DFT results

Task: estimate the DFT-r2SCAN result for cubic MnCu₄Se₄ (P4̄3m, No. 215).
Answer: density ρ 5.83 g/cm³, energy above the lowest-energy combination of other phases 49 meV per atom, cohesive energy of the solid 3.53 eV/atom and DOS(EF) 0.46 per eV per atom

Q: What does r2SCAN+rVV10 give for orthorhombic GaSr₂PS₅ (Pnma, No. 62) (without spin polarization)?
A: The density ρ is 3.44 g/cm³ and the cohesive energy of the solid is 4.28 eV/atom.

Task: estimate the r2SCAN+rVV10 result for Ag2GeSeS2 (Cmc21).
Answer: density ρ 5.17 g/cm³, energy above the lowest-energy combination of other phases 19 meV per atom and cohesive energy of the solid 3.47 eV/atom

Q: What does DFT-r2SCAN give for tetragonal BeCa₂N₂ (I4/mmm, No. 139)?
A: The density ρ is 2.69 g/cm³, the energy above the lowest-energy combination of other phases is -31 meV per atom and the cohesive energy of the solid is 4.65 eV/atom.

Q: What does DFT-r2SCAN give for SrZn2O3 (Cmc21)?
A: The density ρ is 5.21 g/cm³, the energy above the lowest-energy combination of other phases is 23 meV per atom and the cohesive energy of the solid is 4.28 eV/atom.

Task: estimate the DFT-r2SCAN result for cubic CrCu₆O₈ (Fm3̄m, No. 225).
Answer: density ρ 5.11 g/cm³, energy above the lowest-energy combination of other phases 103 meV per atom and cohesive energy of the solid 4.26 eV/atom

Q: What does DFT-r2SCAN give for orthorhombic ErSi (erbium monosilicide) (Cmcm, No. 63)?
A: The density ρ is 7.79 g/cm³, the energy above the lowest-energy combination of other phases is -69 meV per atom and the DOS(EF) is 0.45 per eV per atom.
In experiments on it, the density is 7.852 g/cm³ (TlI type, X-ray).

Task: estimate the DFT-r2SCAN result for rhombohedral Ir₃Sr₂O₈ (R3̄m, No. 166).
Answer: density ρ 7.99 g/cm³, energy above the lowest-energy combination of other phases 46 meV per atom, cohesive energy of the solid 5.26 eV/atom and DOS(EF) 0.38 per eV per atom

Task: estimate the DFT-r2SCAN result for monoclinic CoFe₃B₄ (Pm, No. 6).
Answer: density ρ 7.03 g/cm³, energy above the lowest-energy combination of other phases 30 meV per atom, cohesive energy of the solid 5.68 eV/atom and DOS(EF) 0.41 per eV per atom

Q: What does DFT-r2SCAN give for cubic SnGaCo₂ (Fm3̄m, No. 225)?
A: The density ρ is 9.50 g/cm³, the energy above the lowest-energy combination of other phases is 155 meV per atom, the cohesive energy of the solid is 3.83 eV/atom and the DOS(EF) is 0.31 per eV per atom.

Task: estimate the r2SCAN+U result for Ni2FeO2(BO3) (Pbam).
Answer: density ρ 5.16 g/cm³ and energy above the lowest-energy combination of other phases -20 meV per atom
In the lab, Ni2FeO2(BO3) (Pbam) shows a density of 5.19 g/cm³ (bonaccordite).

Q: What does DFT-r2SCAN give for orthorhombic La₄O₄Se₃ (Amm2, No. 38)?
A: The density ρ is 6.10 g/cm³, the energy above the lowest-energy combination of other phases is -37 meV per atom and the cohesive energy of the solid is 6.28 eV/atom.
In the lab, it shows a density of 6.19 g/cm³ (single crystal, directly measured density).

Task: estimate the DFT-r2SCAN result for orthorhombic Sr₃OTe₂ (Pnma, No. 62).
Answer: density ρ 4.69 g/cm³, energy above the lowest-energy combination of other phases 51 meV per atom and cohesive energy of the solid 4.43 eV/atom

Task: estimate the DFT-r2SCAN result for CeTiGe (P4/nmm).
Answer: density ρ 6.35 g/cm³, energy above the lowest-energy combination of other phases 20 meV per atom, cohesive energy of the solid 4.88 eV/atom and DOS(EF) 1.13 per eV per atom

Task: estimate the DFT-r2SCAN result for V3PN (Cmcm).
Answer: density ρ 5.99 g/cm³, energy above the lowest-energy combination of other phases 17 meV per atom, cohesive energy of the solid 5.49 eV/atom and DOS(EF) 0.63 per eV per atom

Q: What does DFT-r2SCAN give for CaGe4O9 (C2)?
A: The density ρ is 4.07 g/cm³, the energy above the lowest-energy combination of other phases is 242 meV per atom and the cohesive energy of the solid is 4.93 eV/atom.
Measurements on CaGe4O9 (hexagonal) find a density of 4.61 g/cm³.

Q: What does DFT-r2SCAN give for tetragonal Gd₄NaS₅ (I4/m, No. 87)?
A: The density ρ is 6.14 g/cm³, the energy above the lowest-energy combination of other phases is 5 meV per atom, the cohesive energy of the solid is 5.39 eV/atom and the DOS(EF) is 0.35 per eV per atom.

Task: estimate the DFT-r2SCAN result for sodalite-type Al₆Ca₄O₁₂S (I4̄3m, No. 217).
Answer: density ρ 2.47 g/cm³, energy above the lowest-energy combination of other phases 11 meV per atom and cohesive energy of the solid 6.15 eV/atom

Task: estimate the DFT-r2SCAN result for orthorhombic In₄AsP₃ (Amm2, No. 38).
Answer: density ρ 4.93 g/cm³, energy above the lowest-energy combination of other phases 5 meV per atom and cohesive energy of the solid 3.20 eV/atom

Q: What does r2SCAN+rVV10 give for monoclinic Pt₂CuCa₇O₁₂ (C2, No. 5)?
A: The density ρ is 5.64 g/cm³, the energy above the lowest-energy combination of other phases is 13 meV per atom and the cohesive energy of the solid is 5.40 eV/atom.

Task: estimate the DFT-r2SCAN result for orthorhombic Ga₃Ru₂Ca (Cmcm, No. 63).
Answer: density ρ 6.93 g/cm³, energy above the lowest-energy combination of other phases 21 meV per atom, cohesive energy of the solid 4.29 eV/atom and DOS(EF) 0.46 per eV per atom

Q: What does DFT-r2SCAN give for rhombohedral Hf₃Sc₅N₈ (R3̄m, No. 166)?
A: The density ρ is 7.92 g/cm³, the energy above the lowest-energy combination of other phases is -7 meV per atom, the cohesive energy of the solid is 7.00 eV/atom and the DOS(EF) is 0.20 per eV per atom.

Q: What does r2SCAN+rVV10 give for orthorhombic SnGeSe₂ (Pmc2₁, No. 26)?
A: The density ρ is 5.73 g/cm³, the energy above the lowest-energy combination of other phases is 21 meV per atom and the cohesive energy of the solid is 3.57 eV/atom.

Q: What does DFT-r2SCAN give for rock salt manganese mononitride?
A: The density ρ is 6.23 g/cm³, the energy above the lowest-energy combination of other phases is -97 meV per atom, the cohesive energy of the solid is 4.60 eV/atom and the DOS(EF) is 0.30 per eV per atom.

Task: estimate the DFT-r2SCAN result for orthorhombic SnAl₂O₅ (Pnnm, No. 58).
Answer: density ρ 4.19 g/cm³, energy above the lowest-energy combination of other phases 224 meV per atom and cohesive energy of the solid 5.63 eV/atom

Task: estimate the DFT-r2SCAN result for monoclinic Ag₃SrSb₂ (C2/m, No. 12).
Answer: density ρ 7.29 g/cm³, energy above the lowest-energy combination of other phases 33 meV per atom, cohesive energy of the solid 2.99 eV/atom and DOS(EF) 0.25 per eV per atom

Q: What does rev-vdW-DF2 give for alpha-GeSe (Pnma) (no spin)?
A: The density ρ is 5.36 g/cm³.
As measured, GeSe (orthorhombic, Pnma) has a density of 5.56 g/cm³.

Q: What does DFT-r2SCAN give for Zr3S (P42/n)?
A: The density ρ is 6.58 g/cm³, the energy above the lowest-energy combination of other phases is 36 meV per atom, the cohesive energy of the solid is 5.91 eV/atom and the DOS(EF) is 0.63 per eV per atom.

Task: estimate the DFT-r2SCAN result for Ca3Sn2O7 (Cmcm).
Answer: density ρ 4.95 g/cm³, energy above the lowest-energy combination of other phases 58 meV per atom and cohesive energy of the solid 5.30 eV/atom

Task: estimate the r2SCAN+rVV10 result for monoclinic ScPO₄·2H₂O (P2₁/c, No. 14).
Answer: density ρ 2.39 g/cm³, energy above the lowest-energy combination of other phases 13 meV per atom and cohesive energy of the solid 4.98 eV/atom
Measurements on it find a density of 2.35 g/cm³ (sterrettite, natural mineral, relative density).

Task: estimate the DFT-r2SCAN result for cubic Mo₂SrBaO₆ (Fm3̄m, No. 225).
Answer: density ρ 6.54 g/cm³, energy above the lowest-energy combination of other phases 5 meV per atom, cohesive energy of the solid 5.85 eV/atom and DOS(EF) 0.29 per eV per atom

Task: estimate the DFT-r2SCAN result for Mn2TiGa (P4/mmm).
Answer: density ρ 6.95 g/cm³, energy above the lowest-energy combination of other phases 10 meV per atom, cohesive energy of the solid 3.77 eV/atom and DOS(EF) 0.41 per eV per atom